[HSE] baddeleyite-type HfO2, silver substituting for hafnium, spin magnetic moments of 0 and 1 μB in charge states -1 and -2, respectively (remark: such values missed their lab check): relaxation energy in charge state -1, from the equilibrium geometry of charge state -2 = 1.16 eV, Huang–Rhys factor for lattice relaxation after the charge-state change -2 → -1, evaluated in charge state -1 = 34, effective vibrational quantum ħΩ at charge -1 along the generalized coordinate Q between charge states -1 and -2 = 29 meV, relaxation energy in charge state -2, from the equilibrium geometry of charge state -1 = 1.25 eV, Huang–Rhys factor for lattice relaxation after the charge-state change -1 → -2, evaluated in charge state -2 = 40, effective vibrational quantum ħΩ at charge -2 along the generalized coordinate Q between charge states -1 and -2 = 26 meV